Simulation summary

With r2SCAN+rVV10, we obtain for the reaction Bi (adatom) + Sb (top layer) → Bi (top layer) + Sb (adatom) (an adatom's exchange into the top layer) on clean (110)-oriented GaSb surface (lateral cell area of 1.58 nm²) a zero-point correction to the activation barrier of -0.01 eV and a zero-point correction to the reaction energy of -0.01 eV. With DFT-r2SCAN, we obtain for a Zn atom (bonded to 4 O and 1 H; to 4 O without the defect; 1.84 Å from the defect) at an O vacancy holding one H (charge -1; as H on metal; the missing O was bonded to 1 In, 1 Ga and 1 Zn; nearest metals In at 1.5 Å, Ga at 1.7 Å, Zn at 1.9 Å, Zn at 3.4 Å and Zn at 3.4 Å) in a-InGaZnO<sub>4</sub> at a low density of 5.24 g/cm³ (remark: such values missed their lab check; a learned potential made the glass; metals trap two of the electrons, and in HSE06 such forms are almost never as stable as charge +1; the sign means little, as η is near 1) a quadrupole coupling C_Q of ⁶⁷Zn of -25.4 MHz and a field-gradient asymmetry η of 0.90. With ωB97M-V/SMD//B3LYP-D4, we obtain for hydrolytic Si–O bond scission by H<sub>3</sub>O⁺ in aqueous acid for silicon oxynitride modeled as the Si(NH<sub>2</sub>)<sub>3</sub>-OSiH<sub>3</sub> cluster (plus 3 explicit H2O, etchant conc. 1 M, proceeding associatively on a path other than the lowest found) (remark: this method missed its lab check) a Gibbs energy barrier at 25 °C (largest rise from the reactants or any minimum reached first) of 104.9 kJ/mol. With rev-vdW-DF2, we obtain for HgI2-type ZnCl<sub>2</sub> (remark: has imaginary modes) a shortest Cl-Zn distance of 2.296 Å. Calculations on an O atom (bonded to 3 In and 1 Ga; 3.54 Å from the defect) at interstitial H (charge -1; as a hydroxyl; nearest metals In at 2.5 Å, In at 2.7 Å, Zn at 2.8 Å, Zn at 2.8 Å and In at 2.9 Å) in amorphous In-Ga-Zn oxide (In:Ga:Zn = 2:1:1) with HSE06 on r2SCAN geometries (remark: such values missed their lab check; a learned potential made the glass; the structure isn't a minimum in HSE06; metals trap two of the electrons, and in HSE06 such forms are almost never as stable as charge +1; includes a lasting rearrangement of the glass) yield a quadrupole coupling C_Q of ¹⁷O of 3.09 MHz. Calculations on an O atom (bonded to 3 Ga; 3.24 Å from the defect) at interstitial H (charge -1; as H on metal; nearest metals Ga at 1.6 Å, Zn at 2.5 Å, Ga at 2.7 Å, In at 2.9 Å and In at 3.3 Å) in amorphous In-Ga-Zn oxide (In:Ga:Zn = 1:4:1) with LAK on r2SCAN geometries (remark: such values missed their lab check; a learned potential made the glass; usually not the lowest form at this charge) yield a quadrupole coupling C_Q of ¹⁷O of 6.19 MHz. Calculations on RhF<sub>4</sub>(ads) → RhF<sub>3</sub>(ads) + F(ads) on RhAl(110) with mixed Al/Rh termination with harmonic transition-state theory on rev-vdW-DF2 (remark: this method missed its lab check on barriers; further bonds break past the saddle) yield a log10 of the forward rate constant in s⁻¹ (200 °C) of 9.1, a log10 of the forward rate constant in s⁻¹ (300 °C) of 10.2, a log10 of the forward rate constant in s⁻¹ (400 °C) of 10.9 and a log10 of the backward rate constant in s⁻¹ (300 °C, per site at unit coverages) of 13.1. Calculations on an isolated Kr⁰–Tc⁰ atom pair (lowest electronic state found, positive when Tc carries the partial positive charge) with scalar-relativistic r2SCAN yield a dipole moment (1.3 Å apart) of 0.33 D, a dipole moment (1.4 Å apart) of 0.39 D, a dipole moment (1.5 Å apart) of 0.32 D, a dipole moment (1.6 Å apart) of 0.18 D, a dipole moment (1.8 Å apart) of -0.13 D and a dipole moment (2 Å apart) of -0.40 D.